DFT results

[HSE06] CsBeI3 [R3m]: calculated smallest valence-to-conduction band separation at the same k-point = 4.55 eV
[PBEsol] Li2PdAg2 [R-3m]: electron-phonon resistivity at 300 K = 3.4 uOhm cm
[PBE] YRuSiF [P4/nmm]: volume per atom = 16.2 A^3/atom
[r2SCAN+rVV10] SrCdBi2 [I4/mmm]: volume per atom = 30.9 A^3/atom
[r2SCAN, with polar phonons by Feynman's polaron] YBi2O4I [P4/mmm]: Fröhlich polaron mass for electrons = 0.289 mₑ
[r2SCAN] LiBaIrH6 [F-43m]: volume per atom = 12.6 A^3/atom
[r2SCAN] BeSiF6 [Imm2]: formation energy = -3.34 eV per atom
[PBEsol] TaWB3 [Cmcm]: formation energy = -0.61 eV per atom